Relaxed structures from a DFT study of N on S's site at the Zn core of the 30° Shockley partial in ZnS (F-43m)

They can include metastable forms and reference structures, such as a clean host or a free molecule. Learned potentials proposed many of the starting structures, and made any amorphous part.

The defect in the dipole's cell (NS287Zn288, charge -1), relaxed in r2SCAN:
576
Lattice="20.4859 -18.6917 0.9476 19.2474 18.6917 -1.1336 0 0 15.2456" pbc="T T T"
Zn 12.662 9.703 -0.463
Zn 25.907 9.758 -0.53
S 12.679 12.06 -0.471
S 25.899 12.068 -0.489
S 21.555 5.835 -0.363
Zn 17.107 6.583 -0.361
Zn 23.737 6.635 -0.427
S 17.098 8.924 -0.395
S 23.715 8.956 -0.443
Zn 19.299 9.711 -0.393
S 19.313 12.046 -0.372
Zn 14.901 12.807 -0.388
Zn 21.517 12.845 -0.403
Zn 21.618 3.507 -0.28
S 21.55 15.175 -0.336
Zn 17.171 15.941 -0.3
S 24.056 -0.397 -0.085
Zn 19.616 0.387 -0.09
Zn 12.993 0.329 -0.021
S 22.016 -3.497 0.092
Zn 17.563 -2.726 0.092
Zn 24.214 -2.735 0.109
S 15.394 -3.519 0.168
S 28.752 -3.438 0.216
Zn 28.742 -5.811 0.306
S 13.268 -6.659 0.357
Zn 11.036 -2.733 0.39
Zn 30.998 -2.753 0.538
Zn 8.859 -5.842 0.553
S 8.841 -3.545 0.639
S 35.44 -3.543 0.631
Zn 4.515 -2.708 0.743
S 31.19 -0.394 0.751
S 37.744 -0.408 0.754
Zn 35.557 0.379 0.778
S 4.579 -0.374 0.851
Zn 2.416 0.409 0.917
Zn 9.136 0.308 0.962
S 35.734 2.707 0.979
Zn 4.832 3.516 1.096
Zn 31.48 3.554 1.064
S 9.324 2.677 1.221
S 31.448 5.864 1.174
Zn 29.265 0.602 1.28
S 29.255 2.852 1.334
Zn 7.121 6.596 1.254
Zn 27.034 6.666 1.336
S 11.559 5.767 1.416
S 27.017 8.975 1.361
Zn 24.813 12.867 1.428
Zn 11.572 3.377 1.464
Zn 24.899 3.534 1.542
S 24.857 5.852 1.474
Zn 13.762 6.555 1.495
Zn 20.432 6.609 1.54
S 13.77 8.915 1.452
S 20.412 8.94 1.512
Zn 15.979 9.687 1.506
Zn 22.607 9.738 1.468
S 16.002 12.032 1.52
S 22.61 12.062 1.496
Zn 18.211 12.82 1.535
S 16.119 2.71 1.61
S 22.742 2.718 1.632
Zn 18.303 3.488 1.635
S 18.241 5.824 1.552
S 18.257 15.158 1.601
Zn 20.469 15.962 1.578
S 20.746 -0.397 1.828
S 27.327 -0.388 1.822
Zn 16.316 0.375 1.821
Zn 22.915 0.393 1.801
S 14.17 -0.412 1.889
S 23.081 -15.945 2.028
S 18.693 -3.506 2.005
S 25.361 -3.488 2.04
Zn 20.876 -2.729 1.984
Zn 18.691 -15.181 2.057
S 18.76 -12.847 2.129
S 25.374 -12.828 2.119
Zn 20.967 -12.057 2.101
S 20.987 -9.718 2.121
Zn 23.194 -8.944 2.127
S 16.559 -6.622 2.148
S 23.188 -6.6 2.092
Zn 18.746 -5.835 2.089
Zn 25.395 -5.841 2.128
Zn 27.575 -2.75 2.083
Zn 14.262 -2.731 2.07
Zn 14.405 -12.059 2.205
S 14.393 -9.746 2.248
S 27.622 -9.734 2.194
Zn 16.584 -8.945 2.165
S 29.847 -6.607 2.233
Zn 29.837 -8.975 2.284
Zn 12.161 -5.874 2.27
S 12.127 -3.586 2.259
Zn 9.973 -8.942 2.392
S 9.956 -6.639 2.442
Zn 32.072 -5.873 2.39
S 32.105 -3.517 2.458
Zn 34.344 -2.772 2.538
S 5.58 -3.508 2.636
Zn 7.795 -2.696 2.566
S 7.833 -0.389 2.749
S 34.474 -0.427 2.697
Zn 32.335 0.415 2.693
Zn 38.858 0.39 2.668
S 1.303 -0.39 2.812
Zn 5.702 0.405 2.763
Zn 34.684 3.51 2.895
S 5.928 2.746 3.003
S 32.474 2.726 2.992
Zn 8.199 3.438 3.113
Zn 30.357 6.657 3.093
Zn 28.128 3.625 3.244
S 8.219 5.81 3.168
S 28.145 5.915 3.241
Zn 10.444 6.55 3.305
S 10.452 8.922 3.257
Zn 25.909 9.756 3.277
S 25.899 12.067 3.321
S 12.764 2.671 3.414
S 14.906 5.811 3.415
S 21.557 5.833 3.446
Zn 23.739 6.634 3.382
S 17.096 8.925 3.417
S 23.716 8.954 3.367
Zn 12.664 9.686 3.355
Zn 19.298 9.712 3.419
S 12.684 12.042 3.358
S 19.31 12.047 3.439
Zn 14.903 12.802 3.428
Zn 21.515 12.845 3.409
S 26.009 2.744 3.461
Zn 14.952 3.459 3.494
Zn 21.619 3.505 3.529
Zn 17.106 6.584 3.451
S 21.548 15.176 3.475
Zn 17.169 15.937 3.515
S 19.444 2.715 3.553
S 10.934 -0.541 3.702
S 17.451 -0.399 3.741
S 24.027 -0.402 3.734
Zn 19.617 0.386 3.719
Zn 26.16 0.437 3.695
Zn 12.994 0.329 3.791
Zn 21.989 -15.171 3.936
S 22.009 -3.501 3.904
Zn 17.563 -2.727 3.904
Zn 24.205 -2.74 3.925
S 19.772 -15.965 3.959
S 22.06 -12.83 4.005
Zn 17.677 -12.06 4.041
Zn 24.278 -12.057 4.024
S 24.303 -9.709 4.037
Zn 19.881 -8.944 4.028
S 19.864 -6.611 3.999
S 26.525 -6.592 4.048
Zn 22.061 -5.839 3.991
S 15.394 -3.519 3.979
S 28.749 -3.442 4.036
S 15.477 -12.857 4.107
S 17.683 -9.73 4.068
Zn 26.52 -8.952 4.092
Zn 15.442 -5.836 4.056
Zn 28.739 -5.824 4.122
Zn 13.29 -8.964 4.163
S 13.268 -6.659 4.168
Zn 11.037 -2.733 4.201
S 11.084 -9.727 4.28
Zn 8.859 -5.843 4.365
S 35.434 -3.544 4.447
Zn 30.991 -2.767 4.364
S 8.841 -3.545 4.45
Zn 4.514 -2.708 4.555
S 31.189 -0.397 4.623
S 37.758 -0.413 4.572
Zn 35.584 0.378 4.618
S 4.574 -0.374 4.663
Zn 2.409 0.409 4.728
Zn 9.137 0.308 4.774
S 35.737 2.709 4.797
Zn 4.829 3.515 4.907
Zn 31.47 3.584 4.92
S 9.325 2.677 5.033
S 31.447 5.884 4.992
Zn 29.259 0.618 5.128
S 29.25 2.866 5.15
Zn 7.12 6.595 5.066
S 11.559 5.767 5.229
Zn 27.029 6.681 5.159
S 27.016 8.986 5.175
Zn 24.814 12.865 5.238
Zn 11.573 3.377 5.277
S 24.856 5.856 5.287
Zn 13.762 6.556 5.31
S 13.769 8.916 5.273
S 20.413 8.939 5.322
Zn 15.978 9.688 5.32
Zn 22.609 9.736 5.279
S 16.001 12.033 5.337
S 22.611 12.061 5.305
Zn 18.21 12.82 5.349
S 16.121 2.71 5.42
S 22.738 2.719 5.446
Zn 18.305 3.486 5.446
Zn 24.891 3.54 5.362
S 18.242 5.823 5.362
Zn 20.434 6.608 5.351
S 18.255 15.158 5.415
Zn 20.468 15.962 5.391
S 20.736 -0.399 5.642
S 27.322 -0.385 5.635
Zn 16.318 0.375 5.632
Zn 22.901 0.394 5.624
S 14.172 -0.412 5.7
S 23.078 -15.945 5.839
S 18.691 -3.506 5.817
Zn 20.874 -2.73 5.798
Zn 18.696 -15.18 5.873
S 18.761 -12.846 5.941
S 25.373 -12.828 5.931
Zn 20.968 -12.056 5.914
S 20.987 -9.718 5.933
Zn 23.194 -8.943 5.94
S 23.187 -6.6 5.904
Zn 18.746 -5.835 5.903
Zn 25.394 -5.841 5.943
S 25.358 -3.487 5.851
Zn 27.572 -2.752 5.91
Zn 14.263 -2.731 5.882
Zn 14.41 -12.051 6.024
S 27.621 -9.734 6.006
Zn 16.585 -8.942 5.979
S 16.558 -6.62 5.96
S 29.847 -6.608 6.047
S 14.393 -9.739 6.061
Zn 29.836 -8.976 6.098
Zn 12.162 -5.874 6.081
S 12.128 -3.586 6.071
Zn 9.978 -8.945 6.202
Zn 32.071 -5.873 6.212
S 9.958 -6.641 6.253
S 32.101 -3.516 6.279
S 5.58 -3.509 6.446
Zn 34.341 -2.773 6.36
Zn 7.795 -2.696 6.376
S 34.473 -0.427 6.518
Zn 38.855 0.39 6.495
S 1.301 -0.39 6.628
S 7.833 -0.389 6.559
Zn 5.703 0.407 6.572
Zn 32.335 0.411 6.603
Zn 34.685 3.51 6.718
S 5.929 2.748 6.813
S 32.473 2.728 6.819
Zn 8.2 3.441 6.924
Zn 30.357 6.66 6.921
S 8.22 5.814 6.981
Zn 28.123 3.632 7.072
S 28.144 5.921 7.056
Zn 10.445 6.556 7.118
S 10.452 8.929 7.071
Zn 25.908 9.758 7.094
S 25.899 12.069 7.133
S 12.765 2.67 7.225
S 14.908 5.808 7.226
Zn 23.739 6.635 7.198
S 17.099 8.924 7.227
S 23.716 8.955 7.179
Zn 12.661 9.703 7.173
Zn 19.3 9.711 7.229
S 19.314 12.045 7.248
S 12.678 12.06 7.187
Zn 14.899 12.809 7.244
Zn 21.518 12.845 7.219
S 26.006 2.746 7.273
Zn 14.953 3.457 7.305
Zn 21.619 3.506 7.346
S 21.557 5.834 7.259
Zn 17.108 6.582 7.261
S 21.551 15.175 7.284
Zn 17.165 15.942 7.329
S 19.445 2.716 7.366
S 10.934 -0.541 7.513
S 24.026 -0.4 7.547
Zn 19.618 0.387 7.538
Zn 26.159 0.44 7.519
S 17.452 -0.399 7.555
Zn 12.994 0.329 7.602
Zn 21.988 -15.17 7.749
S 22.011 -3.499 7.716
Zn 17.563 -2.726 7.717
Zn 24.208 -2.738 7.742
S 19.771 -15.965 7.775
S 22.06 -12.83 7.817
Zn 24.278 -12.056 7.836
S 24.304 -9.708 7.849
Zn 19.883 -8.943 7.84
S 19.866 -6.61 7.811
Zn 22.063 -5.837 7.804
S 15.394 -3.518 7.792
S 15.477 -12.857 7.921
Zn 17.678 -12.059 7.855
S 17.684 -9.73 7.88
Zn 26.521 -8.948 7.904
S 26.526 -6.59 7.859
Zn 15.442 -5.836 7.869
Zn 28.74 -5.815 7.937
S 28.749 -3.439 7.851
Zn 13.29 -8.963 7.978
S 13.268 -6.658 7.98
Zn 11.037 -2.733 8.013
S 11.084 -9.725 8.096
Zn 8.86 -5.842 8.175
Zn 30.994 -2.755 8.2
S 8.841 -3.545 8.261
S 35.432 -3.539 8.265
Zn 4.516 -2.708 8.365
S 37.739 -0.408 8.392
S 4.579 -0.374 8.473
S 31.189 -0.406 8.493
Zn 2.416 0.41 8.537
Zn 35.55 0.376 8.465
Zn 9.137 0.309 8.585
S 35.732 2.708 8.617
Zn 4.833 3.519 8.718
S 9.325 2.678 8.844
Zn 31.476 3.56 8.77
S 31.449 5.869 8.811
Zn 29.264 0.616 8.943
Zn 7.123 6.604 8.878
S 29.249 2.865 8.96
S 11.56 5.767 9.04
Zn 27.031 6.674 8.982
S 27.016 8.981 8.99
Zn 11.573 3.378 9.088
S 24.856 5.855 9.101
Zn 13.764 6.555 9.12
S 13.773 8.914 9.081
S 20.413 8.94 9.134
Zn 15.981 9.687 9.13
Zn 22.609 9.738 9.091
S 16.007 12.031 9.144
S 22.611 12.062 9.117
Zn 24.814 12.867 9.051
S 16.12 2.709 9.232
Zn 24.899 3.538 9.184
S 18.242 5.823 9.173
Zn 20.433 6.609 9.163
Zn 18.214 12.819 9.158
S 18.261 15.156 9.222
Zn 20.472 15.962 9.2
S 22.742 2.719 9.26
Zn 18.304 3.487 9.258
S 27.32 -0.38 9.443
Zn 16.317 0.375 9.445
Zn 22.917 0.394 9.45
S 14.171 -0.412 9.512
S 20.747 -0.396 9.458
S 23.082 -15.943 9.65
S 18.693 -3.505 9.629
Zn 20.877 -2.728 9.611
Zn 18.691 -15.181 9.689
S 25.376 -12.824 9.742
Zn 20.968 -12.055 9.727
S 20.99 -9.716 9.745
S 23.192 -6.596 9.716
Zn 18.747 -5.834 9.715
S 25.366 -3.481 9.663
Zn 14.263 -2.73 9.694
Zn 27.587 -2.743 9.742
S 18.761 -12.846 9.754
Zn 14.407 -12.057 9.842
S 27.626 -9.725 9.818
Zn 16.585 -8.943 9.792
Zn 23.196 -8.94 9.752
S 16.559 -6.621 9.772
Zn 25.4 -5.832 9.757
S 14.393 -9.743 9.874
Zn 29.839 -8.956 9.911
S 29.851 -6.588 9.861
Zn 12.162 -5.873 9.894
S 12.127 -3.585 9.882
Zn 9.975 -8.941 10.015
Zn 32.064 -5.813 10.04
S 9.957 -6.638 10.064
S 32.084 -3.463 10.137
Zn 34.324 -2.751 10.171
Zn 7.796 -2.696 10.188
S 5.581 -3.508 10.258
S 34.411 -0.411 10.349
Zn 38.867 0.391 10.295
S 1.31 -0.391 10.434
S 7.834 -0.388 10.371
Zn 5.704 0.408 10.384
Zn 34.658 3.489 10.539
S 5.93 2.749 10.624
Zn 32.196 0.31 10.712
S 32.463 2.684 10.658
Zn 8.201 3.442 10.735
Zn 30.352 6.662 10.728
S 8.221 5.815 10.791
Zn 28.151 3.602 10.912
S 28.148 5.901 10.873
Zn 10.446 6.558 10.928
S 10.455 8.93 10.879
Zn 25.908 9.758 10.906
S 25.899 12.069 10.945
S 12.765 2.67 11.036
S 14.908 5.808 11.037
Zn 23.738 6.635 11.009
S 17.1 8.924 11.038
S 23.715 8.956 10.991
Zn 12.665 9.7 10.977
Zn 19.3 9.712 11.041
S 12.689 12.054 10.98
Zn 14.907 12.81 11.049
Zn 21.518 12.845 11.031
S 26.016 2.744 11.089
Zn 14.953 3.458 11.116
S 21.556 5.835 11.071
Zn 17.108 6.582 11.073
S 19.314 12.046 11.06
S 21.552 15.176 11.096
Zn 17.17 15.935 11.135
S 19.444 2.716 11.177
Zn 21.619 3.507 11.157
S 10.934 -0.541 11.325
Zn 19.616 0.387 11.347
S 17.452 -0.399 11.366
S 24.06 -0.392 11.367
Zn 12.993 0.329 11.414
Zn 26.215 0.438 11.362
S 22.016 -3.496 11.527
Zn 17.563 -2.726 11.528
S 19.779 -15.964 11.583
Zn 21.993 -15.166 11.559
S 22.065 -12.826 11.628
Zn 24.283 -12.048 11.647
S 19.868 -6.609 11.622
Zn 22.065 -5.834 11.614
S 15.394 -3.518 11.603
Zn 24.213 -2.731 11.551
S 15.473 -12.87 11.735
Zn 17.671 -12.065 11.667
S 17.684 -9.733 11.691
S 24.313 -9.698 11.66
Zn 19.882 -8.944 11.651
Zn 26.531 -8.927 11.714
S 26.551 -6.565 11.669
Zn 15.442 -5.836 11.68
Zn 28.766 -5.742 11.744
S 28.816 -3.366 11.654
Zn 13.29 -8.964 11.789
S 13.268 -6.658 11.791
Zn 11.037 -2.733 11.825
S 11.082 -9.723 11.905
Zn 8.859 -5.842 11.988
Zn 31.059 -2.34 12.022
S 8.841 -3.544 12.073
S 35.441 -3.543 12.064
Zn 4.516 -2.707 12.177
S 37.768 -0.416 12.193
Zn 35.587 0.357 12.232
S 4.579 -0.374 12.284
N 31.202 -0.379 12.261
Zn 2.416 0.411 12.35
Zn 9.136 0.309 12.397
S 35.748 2.696 12.42
Zn 4.833 3.519 12.529
Zn 31.457 3.586 12.562
S 31.443 5.886 12.621
Zn 29.547 0.45 12.657
S 9.325 2.678 12.655
Zn 7.123 6.604 12.688
S 29.277 2.76 12.757
Zn 27.033 6.673 12.786
S 27.016 8.98 12.8
Zn 11.573 3.378 12.899
S 11.56 5.767 12.85
S 24.855 5.856 12.911
Zn 13.763 6.555 12.93
S 13.773 8.914 12.89
S 20.413 8.94 12.946
Zn 15.981 9.688 12.941
Zn 22.608 9.738 12.903
S 22.611 12.063 12.929
Zn 24.814 12.867 12.863
S 16.12 2.709 13.044
Zn 24.898 3.538 12.986
S 18.242 5.824 12.985
Zn 20.433 6.609 12.974
S 16.006 12.031 12.956
Zn 18.214 12.82 12.971
S 18.261 15.157 13.035
Zn 20.472 15.961 13.012
S 22.741 2.72 13.07
Zn 18.304 3.487 13.069
S 27.45 -0.347 13.249
Zn 22.913 0.394 13.246
S 14.171 -0.412 13.323
S 20.745 -0.396 13.266
Zn 16.316 0.375 13.255
S 18.694 -3.505 13.44
Zn 20.877 -2.728 13.42
S 23.083 -15.943 13.461
Zn 18.695 -15.18 13.495
Zn 20.969 -12.054 13.536
S 23.197 -6.593 13.525
Zn 18.747 -5.834 13.525
S 25.376 -3.474 13.471
Zn 14.262 -2.731 13.505
Zn 27.587 -2.71 13.497
S 18.763 -12.846 13.564
S 25.377 -12.824 13.553
Zn 14.405 -12.057 13.649
S 20.991 -9.715 13.555
S 27.626 -9.725 13.627
Zn 16.584 -8.943 13.602
Zn 23.198 -8.937 13.561
S 16.56 -6.621 13.583
Zn 25.406 -5.827 13.559
S 14.394 -9.743 13.684
Zn 29.84 -8.955 13.715
S 29.852 -6.587 13.662
Zn 12.161 -5.873 13.705
S 12.127 -3.586 13.694
Zn 9.974 -8.943 13.826
Zn 32.065 -5.814 13.807
Zn 32.218 0.268 13.849
S 9.957 -6.639 13.876
S 32.103 -3.462 13.865
Zn 34.344 -2.76 13.974
Zn 7.796 -2.695 14
S 5.58 -3.508 14.07
S 34.437 -0.421 14.112
Zn 38.866 0.39 14.108
S 1.31 -0.391 14.248
S 7.834 -0.388 14.182
Zn 5.703 0.407 14.196
Zn 34.649 3.482 14.322
S 32.471 2.642 14.409
S 5.929 2.748 14.436
Zn 8.2 3.441 14.546
Zn 30.349 6.663 14.538
Zn 28.157 3.581 14.645
S 8.22 5.814 14.601
S 28.15 5.885 14.669
Zn 10.445 6.556 14.738
S 10.453 8.929 14.687
S 12.764 2.67 14.847
S 14.908 5.808 14.848
S 26.018 2.74 14.89
Zn 14.952 3.457 14.928
S 19.443 2.716 14.988
S 10.933 -0.542 15.137
Zn 26.205 0.429 15.095
S 17.451 -0.399 15.176
S 19.778 -15.965 15.394
Zn 21.992 -15.169 15.371
S 22.062 -12.829 15.439
S 19.867 -6.61 15.432
Zn 22.065 -5.836 15.423
S 15.473 -12.875 15.54
Zn 17.67 -12.067 15.475
Zn 24.28 -12.054 15.458
S 17.683 -9.735 15.501
S 24.305 -9.707 15.471
Zn 19.881 -8.945 15.461
Zn 26.522 -8.947 15.524
S 26.529 -6.588 15.481
Zn 15.442 -5.836 15.491
Zn 13.288 -8.965 15.599
S 11.08 -9.723 15.719
